First-principles data

Q: What does optB88-vdW on rev-vdW-DF2 geometries give for an ordered monolayer of the phosphonic acid C12H24F3O3P (R-PO(OH)2 → RPO3H* + H*, R = 12,12,12-trifluorododecyl, H* on a surface anion) on bare wurtzite ZnO(10-10) (2.98 molecules per nm², 1 per cell) (remark: not checked against measurements)?
A: The monolayer formation energy per molecule from the uncoated substrate and the vapor (negative values favorable) is -4.65 eV.